Computed values

Ta-Mo compound TaMo (space group P4/nmm), (100) surface, film thickness 6.4 Å by HSE12s (remark: doubtful) -> DOS within ~0.2 eV of EF 0.731 states/eV per atom
Pt-Ag compound Pt₂Ag₃ (space group R3̄m), (101̄1) surface, film thickness 4.8 Å by DFT-PBEsol -> theoretical Eg 0.0 eV
scandium bismuth selenide (Sc₂BiSe) (space group R3m) by MS-PBEl (remark: doubtful: it includes the strain energy of another functional's geometry) -> formation energy per atom -1.1 eV atom⁻¹
Bi2Pt2O7 (space group Fd-3m), Cr substituting for Pt, 1 in 8 by MS0 (remark: doubtful: the moment doesn't fit the electron count, so bands are partly filled on this k-mesh) -> net spin magnetization integrated over the cell 2.219 μB, max. atomic spin moment ms 2.616 μB
Rh-Au-Cu compound RhAuCu₂ (space group P4/mmm) by DFT-r2SCAN -> formation energy per atom 0.0 eV atom⁻¹
double perovskite Ca₂MnWO₆, neutral O interstitial (Oᵢ), 40-atom supercell by BEEF-vdW (remark: not the ground state) -> net spin magnetization integrated over the cell 18 μB, max. atomic spin moment ms 4.404 μB
lanthanum yttrium zirconium oxide (La₂Y₂Zr₃O₁₂) (space group R3̄), Lu-on-La substitution (Lu_La), substitution level 1/4 by DFT-r2SCAN -> energy of substitution 0.1 eV
cesium beryllium bromide (CsBeBr₃) (space group R3m) by DFT-HSE06 (remark: doubtful: it relaxed to a cell whose proportions differ from the given one's by over 8%) -> theoretical maximum gap around the Fermi energy 5.503 eV, theoretical energy gap between occupied and unoccupied states 5.503 eV
strontium lanthanum oxide (SrLa₂O₄) (space group Fd3̄m), Se-on-O substitution (Se_O), substitution level 1/16 by PBEsol+D3(BJ) -> theoretical maximum gap around the Fermi energy 3.024 eV, theoretical energy gap between occupied and unoccupied states 3.024 eV
Ca-Zn compound Ca₃Zn (space group Pnma) by PET-MAD-S 1.6 (machine-learned potential) -> atomic volume 34 Å3/atom
titanium tantalum vanadium carbide (TiTa₂VC₃) (space group R3m), B-on-C substitution (B_C) (next to 3 Ta and 3 V), substitution level 1/12 by DFT-PBEsol (remark: doubtful: the average over energy may be far from the value at the Fermi level itself, and can even change the other way) -> DOS within ~0.4 eV of EF 0.570 states/eV per atom
half-Heusler TiPtGe, Cr-on-Ti substitution (Cr_Ti), substitution level 1/8 by DFT-PBEsol -> net spin magnetization integrated over the cell 2 μB, max. atomic spin moment ms 2.289 μB